Simulation summary

Calculations on a hydroxyl's O at interstitial H (charge +1) in amorphous In-Ga oxide (In:Ga = 1:2) with LAK with a full core hole on r2SCAN geometries (remark: such values missed their lab check; a learned potential made the glass; some sites aren't minima in HSE06; some sites include a lasting rearrangement of the glass) yield a ⟨ΔE_centroid⟩ (O K-edge XAS, same atom with defect minus without, mean over the 10 sites bonded to 1 In and 1 Ga) of 0.99 eV and a ⟨ΔE_centroid⟩ (O K-edge XAS, same atom with defect minus without, mean over the 4 sites bonded to 1 In and 2 Ga) of 0.91 eV.

Calculations on the O atom (of those within 4 Å) whose 1s level changes most at an O vacancy (charge +2) in amorphous indium gallium zinc oxide with an atomic ratio of In:Ga:Zn = 2:3:1 with r2SCAN with half a core hole (remark: such values missed their lab check; a learned potential made the glass; some sites include a lasting rearrangement of the glass) yield a 36-site average of the O K-edge NEXAFS centroid shift with respect to the same atom in the defect-free cell of -0.19 eV, an O K-edge absorption centroid shift relative to the same atom without the defect, minimum over 36 sites of -1.17 eV, a maximum signed shift among 36 sites of the O K-edge NEXAFS centroid from that of the same atom in the defect-free cell of 0.39 eV, a SD (1σ) of the shift in O K-edge XANES centroid energy over 36 sites of 0.32 eV, a ⟨ΔE_centroid⟩ (O K-edge XAS, same atom with defect minus without, mean over the 8 sites bonded to 2 In and 1 Ga) of -0.08 eV and a shift of the O K-edge absorption centroid relative to the same atom without the defect, mean over the 5 sites bonded to 2 In, 1 Ga and 1 Zn of -0.47 eV.

Calculations on the O atom (of those within 4 Å) whose 1s level changes most at an O vacancy (charge +2) in low-density a-InGaZnO₄ (ρ = 5.24 g/cm³) with LAK with a full core hole on r2SCAN geometries (remark: such values missed their lab check; a learned potential made the glass; some sites aren't minima in HSE06; most sites include a lasting rearrangement of the glass) yield a 35-site average of the O K-edge NEXAFS centroid shift with respect to the same atom in the defect-free cell of -0.15 eV, an O K-edge absorption centroid shift relative to the same atom without the defect, minimum over 35 sites of -0.57 eV, a maximum signed shift among 35 sites of the O K-edge NEXAFS centroid from that of the same atom in the defect-free cell of 0.41 eV, a SD (1σ) of the shift in O K-edge XANES centroid energy over 35 sites of 0.25 eV, a ⟨ΔE_centroid⟩ (O K-edge XAS, same atom with defect minus without, mean over the 3 sites bonded to 1 Ga and 2 Zn) of -0.15 eV and a ⟨ΔE_centroid⟩ (O K-edge XAS, same atom with defect minus without, mean over the 3 sites bonded to 2 In and 1 Ga) of -0.17 eV.